Simulation summary

## wurtzite Al0.75Sc0.25N with Y on 8.33% of the cation sites, (0001) film at -2% biaxial strain, one quasi-random Al32Sc12Y4N48 cell, uniform polarization reversal through the layered hexagonal structure
r²SCAN+rVV10 results
remark: this method missed its lab check; real films switch at far lower fields
intrinsic coercive field from the path's steepest slope (forward): 34.1 MV/cm
intrinsic coercive field from the path's steepest slope (backward): 32.7 MV/cm

## O impurity at the coincidence interface of (111)-oriented Cu and (0001)-oriented Ru, one impurity atom per 0.72 nm², near-coincidence match of 13:12 surface cells, in-plane rotation 16.1°, misfit accommodated by straining the ruthenium -2.7% and -2.7%
GGA-PBEsol results
remark: the same calculation in r2SCAN missed its lab check; an idealized interface, with no sites tried inside the Ru; the conductor would break within itself first
Rice-Wang change in the work of separation per solute atom (negative if embrittling) (solute on the Cu fracture surface): -1.10 eV

## the reaction cyclo[C(CH2CH3)(O)CHCHCHCH]* → cyclo[C(CH2CH3)(O)CCHCHCH]* + H* on Ru(10-15)
r²SCAN+rVV10//rev-vdW-DF2 results
remark: the same calculation in rev-vdW-DF2 missed its lab check
activation barrier from the adsorbed reactant: 0.50 eV

## gaseous ZrMe4, name: tetramethylzirconium
B2GP-PLYP-D3(BJ)//ωB97X-D3(BJ) results
remark: not checked against measurements
vertical ionization energy: 9.28 eV
adiabatic ionization energy: 8.53 eV
adiabatic electron affinity: 0.00 eV
anion vertical detachment energy: 0.57 eV

## OH neutral loss (SbO(OH)⁻ → SbO⁻, gas phase)
ωB97M-V//ωB97X-D3(BJ) results
remark: not checked against measurements
dissociation energy at 0 K: 3.48 eV

## Si(100)(2×1)-H (one H atop each dimer atom) with 0.8 Cl per nm² substituted for H, 1.18 nm² surface cell
RPBE//r²SCAN+rVV10 results
remark: r2SCAN+rVV10 missed its lab check on level shifts
shift of the vacuum level from the unmodified surface (against the potential deep in the slab): 0.20 eV

## aqueous cleavage of the Si-O bond of SiH2(OSiH3)-OSiH3 (a cluster model of hydrogen silsesquioxane) by water (helped by H3PO4), associative attack at 1 molar etchant, with 3 more water molecules included explicitly
ωB97M-V/C-PCM//B3LYP-D4 results
remark: this method missed its lab check; in ωB97M-V/SMD it lies below a neighboring minimum, so is no barrier from that side
Gibbs energy of the second transition state relative to the separated reactants (Si-O breaks and H transfer, 25 °C): 72.2 kJ/mol

## InGaZnO$_{4}$ (amorphous, low density, 4.75 g/cm³), Zn atom (neighbours O at 1.84, 1.85 and 1.93 Å; nearest metal In at 2.95 Å; 3.83 Å from the defect) at interstitial H (charge +1; as a hydroxyl; nearest metals In at 2.6 Å, In at 2.6 Å, Zn at 3.7 Å, Zn at 3.7 Å and Zn at 3.8 Å)
LAK ΔSCF on r²SCAN geometries results
remark: not checked against measurements; a learned potential made the glass; without the cell's charged background, about 0.2 eV higher per unit of positive charge
core-level Zn 2p binding-energy shift (relative to its element's mean in the defect-free film): 0.73 eV

## Sn-substituted HfO$_{2}$ (monoclinic, P21/c) with a Sn cation fraction of 12.5%, fully relaxed, single Hf$_{28}$Sn$_{4}$O$_{64}$ SQS
r²SCAN results
mean static permittivity (at fixed strain): 17.7
lowest principal static permittivity (at fixed strain): 14.5
middle principal static permittivity (at fixed strain): 18.2
highest principal static permittivity (at fixed strain): 20.3

## amorphous In-Ga-O with In:Ga = 1:1, In atom (bonded to 4 O; to 5 O without the defect; 1.98 Å from the defect) at an O vacancy (charge 0; the missing O was bonded to 3 In; nearest metals In at 1.8 Å, In at 2.0 Å, In at 2.0 Å, Ga at 3.2 Å and In at 3.6 Å)
r²SCAN results
remark: such values missed their lab check, which had only other elements; a learned potential made the glass
quadrupole coupling C_Q of ¹¹⁵In: 219 MHz
field-gradient asymmetry η: 0.76

## ligand substitution reaction [Co(H$_{2}$O)$_{6}$]³⁺ + C$_{2}$H$_{3}$N$_{3}$ → [Co(C$_{2}$H$_{3}$N$_{3}$)(H$_{2}$O)$_{5}$]³⁺ + H$_{2}$O in water, ligand, in any protonation state: 1,2,4-triazole
ωB97M-V/SMD//B3LYP-D4 with 12 explicit outer waters plus a DLPNO-CCSD(T) correction found without them results
remark: the same calculation in ωB97M-V/SMD missed its lab check; the method's mean absolute error on like measurements is 2.3 log units
log10 of the binding constant at 25 °C: 7.3

## gaseous OsO2⁺, doublet, cation of: osmium dioxide
ωB97X-D3(BJ) results
Hirshfeld charge on the Os atom: 1.12 e
Hirshfeld charge on each O atom: -0.06 e
Hirshfeld spin population on the Os atom: 0.80
Hirshfeld spin population on each O atom: 0.10

## Si-doped polar orthorhombic ZrO$_{2}$ (Pca2₁) with Si on 6.25% of cation sites, epitaxial constraint: polar phase (001), biaxial strain -2%, orientation of lowest energy for this phase, 1 SQS, Zr$_{30}$Si$_{2}$O$_{64}$
r²SCAN+rVV10 results
remark: not checked against measurements
energy relative to the polar Pca21 film: -4.5 meV per formula unit

## adsorbed SiH$_{2}$I$_{2}$ on amorphous Al$_{2}$O$_{3}$ at an OH coverage of 7.2 groups per nm², non-dissociative adsorption, θ = 0.90 nm⁻²
r²SCAN+rVV10 results
remark: partly dissociated, with a bond stretched by over 18%; one small patch, and a learned potential made the glass; the surface is metastable, as it has a lower form; a bond of the surface opens
net Bader charge on the adsorbate: 0.10 e
vacuum level shift on adsorption: 0.54 eV

## CH$_{3}$(ads) on δ-Ni$_{2}$Si(100), Ni termination, axes chosen so that b < a < c, surface cell area 1.05 nm²
optB88-vdW//rev-vdW-DF2 results
remark: not checked against measurements
mean adsorption energy per adsorbate (negative if bound) (9.6 per nm²): -1.72 eV

## wurtzite BeO (P63mc), vacancy of O next to interstitial H, in its lowest form at each charge
DD-r²SCAN results
remark: not checked against measurements
relaxation volume (charge -3, Fermi level at the valence band top): 15.6 Å³
relaxation volume (charge -3, Fermi level at the conduction band bottom): -8.8 Å³
slope of the formation energy with tensile biaxial strain in the (001) plane (charge -3, Fermi level at the valence band top): -382 meV/%
slope of the formation energy with tensile strain under uniaxial stress along [100] (charge -3, Fermi level at the valence band top, minimum over orientations): -194 meV/%
slope of the formation energy with tensile strain under uniaxial stress along [100] (charge -3, Fermi level at the valence band top, maximum over orientations): -76 meV/%

## hexagonal La$_{2}$O$_{3}$, titanium substitutional on lanthanum
G₀W₀@r²SCAN + r²SCAN relaxation energies results
remark: less sure for a partly filled d or f shell; r2SCAN misplaces the host's 4f levels; the host's gap may be too narrow; not converged with the cell's size; not checked against measurements
transition level above valence band (+1/0): 4.55 eV

## zinc-blende GaP (F-43m), interstitial H, charge +1
GGA-PBEsol results
distance from H to P (the nearest P): 1.44 Å
distance from H to Ga (the nearest Ga): 1.89 Å
distance from H to Ga (the 2nd to 4th nearest Ga): 3.02 Å
distance from H to P (the 2nd to 4th nearest P): 3.14 Å

## α-Si3N4 (P31c), In on Si's site, on the 6c site with 4 N neighbours at a mean 1.74 Å
DD-RSH-CAM results
remark: a charge may not be stable; the carriers may be the host's own; this method missed its lab check
transition level above valence band (+1/0): 1.30 eV
transition level below conduction band (+1/0): 5.95 eV

## Si–Ge bond cleavage in SiH$_{2}$(GeH$_{3}$)-GeH$_{3}$ (a cluster model of SiGe) by HF$_{2}$⁻ in aqueous solution, associative attack at 1 molar etchant, with 3 more water molecules included explicitly
DLPNO-CCSD(T)/CBS//B3LYP-D4 plus ωB97M-V/SMD solvation results
remark: this method missed its lab check; no saddle was found, so a constrained structure stands in for it
Gibbs energy of the second transition state relative to the separated reactants (Si-Ge breaks, 25 °C): 83.2 kJ/mol

## polar orthorhombic (Pca21) HfO2 with N on 1.56% of the anion sites and F on 1.56% of the anion sites, stress-free, Hf32O62NF cell, single domain, axis 1 the long one and 3 along the polarization as counted from fluorite
HSE results
remark: not checked against measurements
elastic constant C11: 384 GPa
elastic constant C22: 422 GPa
elastic constant C33: 419 GPa
elastic constant C23: 135 GPa
elastic constant C13: 108 GPa
elastic constant C12: 145 GPa

## the reaction Rh(C2H4)(Cp)* → Rh(Cp)* + C2H4* on Rh(111)
harmonic transition-state theory on RPBE//rev-vdW-DF2 results
log10 of the forward rate constant in s⁻¹ (200 °C): 7.0
log10 of the forward rate constant in s⁻¹ (300 °C): 8.0
log10 of the forward rate constant in s⁻¹ (400 °C): 8.7
log10 of the backward rate constant in s⁻¹ (300 °C, per site at unit coverages): -0.3

## an isolated pair of neutral Ti and Pb atoms, lowest electronic state found, relative to the separate atoms
scalar-relativistic MP2 results
remark: not checked against measurements; lacks spin-orbit coupling, which matters here
interaction energy (1.8 Å apart): 5.888 eV
interaction energy (2 Å apart): 0.889 eV
interaction energy (2.2 Å apart): 0.066 eV

## gas-phase reaction In(OH)3 → In(OH)2 + OH
a collision-limit estimate on CCSD(T)//PBE0-D3(BJ) results
remark: not checked against measurements
log10 of an upper bound on the high-pressure rate constant in s⁻¹ (200 °C): -20.5
log10 of an upper bound on the high-pressure rate constant in s⁻¹ (300 °C): -13.8
log10 of an upper bound on the high-pressure rate constant in s⁻¹ (400 °C): -9.1

## cubic GaAs, hafnium substitutional on gallium, total magnetic moment 0 μB for q = +1 and 1 μB for q = 0
DD-r²SCAN results
remark: such values missed their lab check
vertical photoionization energy (electron release from charge 0): 0.14 eV
vertical emission energy if radiative (hole capture at charge 0): 1.20 eV

## polar orthorhombic (Pca21) Hf$_{0.5}$Zr$_{0.5}$O$_{2}$ with Ca on 3.12% of the cation sites and compensating vacancies on 1.56% of the O sites, epitaxial constraint: polar phase (001), biaxial strain -2%, orientation of lowest energy for this phase, 1 SQS, Zr$_{16}$Hf$_{15}$CaO$_{63}$
r²SCAN+rVV10 results
effective coordination number of Ca: 5.9
mean bond length of Ca: 2.296 Å
effective coordination number of Hf: 6.7
mean bond length of Hf: 2.126 Å
effective coordination number of Zr: 6.6
mean bond length of Zr: 2.140 Å

## (10$\bar{1}$0)-oriented 180° domain wall in Al$_{0.833}$Gd$_{0.167}$N with the wurtzite structure, zigzag inversion domain boundary (IDB*), single random configuration of 216 sites
LDA on r²SCAN+rVV10 geometries results
remark: not checked against measurements
wall energy: 193 mJ/m²
mean barrier for the wall to move one step, held flat: 483 mJ/m²

## surface-bound CH on aluminum-terminated θ-CuAl$_{2}$(001)
rev-vdW-DF2 results
remark: this method missed its lab check
formation energy (against CH4(g) and H2(g)): 0.74 eV

## C on Si's site with added H near the interface of SiO2 on the polar faces of 4H-SiC, 3.2 Å into the 4H-SiC from interface 1, the Si face, (0001), of 4H-SiC against SiO2
r²SCAN results
remark: one site in one model; the passivant doesn't stay bonded at the defect; the same calculation in HSE06 missed its lab check
transition level above valence band of 4H-SiC (+1/0): 1.10 eV
transition level above valence band of 4H-SiC (0/-1): 1.82 eV

## the gas-phase reaction Ta(NtBu)H(NEt2)2 → Ta(NtBu)(NEt2) + HNEt2
ωB97M-V//PBE0-D3(BJ) results
remark: not checked against measurements
reaction enthalpy at 298 K: 337.1 kJ/mol
Gibbs energy of reaction at 298 K and 1 bar: 277 kJ/mol
Gibbs energy of reaction at 500 K and 1 bar: 235 kJ/mol
Gibbs energy of reaction at 700 K and 1 bar: 195 kJ/mol

## gamma-TiAl (#123), at the r2SCAN equilibrium geometry
HSE results
product ρλ of resistivity and mean free path (constant mean free path, along a): 8.85 ×10⁻¹⁶ Ω m²
product ρλ of resistivity and mean free path (constant mean free path, along c): 11.7 ×10⁻¹⁶ Ω m²
product ρλ of resistivity and mean free path (constant mean free path, from the conductivity's mean over directions): 9.64 ×10⁻¹⁶ Ω m²

## aqueous-phase reaction between HF and SiF(GeH$_{3}$)$_{3}$ forming SiF$_{2}$(GeH$_{3}$)$_{2}$ and GeH$_{4}$, 1 mol dm⁻³ in pure water, undissociated forms, no explicit solvent
ωB97M-V/C-PCM//B3LYP-D4 results
remark: checked against only a few measurements
Gibbs energy of reaction at 25 °C: -117.3 kJ/mol